DFT results

r2SCAN predicts that RuO2 in P42/mnm (rutile-type structure, in tension along [100], other stresses relaxed) (remark: run without spin, though a magnetic state lies lower at the highest stress; past the first instability in r2SCAN) has a bond distance r_Ru–O (bond with the largest elongation, ε_tensile = 17.5%) of 2.021 Å, a bond distance r_Ru–O (bond with the largest elongation, ε_tensile = 20%) of 2.046 Å, a bond distance r_Ru–O (bond with the largest elongation, ε_tensile = 22.5%) of 2.078 Å, a bond distance r_Ru–O (bond with the largest elongation, ε_tensile = 25%) of 2.117 Å, a bond distance r_Ru–O (bond with the largest elongation, ε_tensile = 27.5%) of 2.162 Å and a bond distance r_Ru–O (bond with the largest elongation, ε_tensile = 30%) of 2.211 Å.